DFT results

Crystal & Symmetry & System & Functional & Result \\
\hline
BaScO3 & Pm-3m & Hf atom occupying a Sc lattice site (Hf_Sc), 1/8 substitution & r²SCAN+SOC & density of states within about 0.4 eV of the Fermi level 0.938 states/eV per atom \\
HfCoNiSi3 & R3m & Pt atom occupying a Ni lattice site (Pt_Ni), 1/4 substitution & SevenNet-l3i5 (machine-learned potential) & substitution energy -0.90 eV \\